Computed values

According to r2SCAN ΔSCF on r2SCAN+rVV10 geometries, a C atom (in C2H5Al; bonded to 3 H and Al) of the adsorbed product of the step O-AlMe2* + H → O-AlMe(CH2)* + H2 (earlier: AlMe3 monomer binds at O-H and loses Me as CH4) on α-cristobalite SiO2(101) with 4.9 single silanols per nm² (coverage 0.61 per nm²) (remark: its lab check passed, but had no case like this; the product may have lower forms) has a BE(C 1s) relative to E_vac of the surface prior to adsorption (single-line experimental calibration) of 289.16 eV.